Simulation summary

r²SCAN predicts that the (11-20) surface of Ag8InGa7O16 [R-3m] has a surface energy per unit area of 1.03 J m-2.